First-principles data

r2SCAN+rVV10 predicts that a surface Hf atom (bonded to 5 O, and to F of the adsorbate; 1.7 Å below the adsorbate-free surface's top heavy atom) beside reacted HF (split into F (on Hf) and H (on O)) on clean amorphous HfO₂ surface (coverage = 0.84/nm2) (remark: one small patch, and a learned potential made the glass; other products may be lower) has a minimum bond distance r_min(Hf–O) of 2.06 Å, a length of the longest hafnium–oxygen bond of 2.24 Å and a r(Hf_surf–F_ads) of 1.91 Å.